MACE-MPA-0 (machine-learned potential) predicts that the indium gallium aluminum nitride In2Ga2AlN5 in No. 44 (biaxially strained by -1% in the (001) plane) has a strain-induced change in total energy of 1.536 meV per atom and a mean in-plane stress σ∥ (positive = tensile) of -1.925 GPa.

GGA-PBEsol gives Ba2TiSnO6 in Pmm2 (on the lattice of Pb2TiSnO6) a calculated Eg^dir of 2.881 eV.

GGA-PBEsol gives TiIr3Al8 in Cmmm a mass per unit volume of 6.644 g cm⁻³, a nearest-neighbor distance averaged over all atoms of 2.567 angstrom, a cell length a of 5.490 angstrom, a lattice constant b of 8.749 angstrom, a lattice parameter c of 8.744 angstrom and a mean distance between the iridium site and the 10 closest atoms of 2.611 angstrom.

r²SCAN predicts that AlSc4N5 in R-3m (-1% biaxial strain in the (0001) plane) has a calculated band gap of 0.6 eV.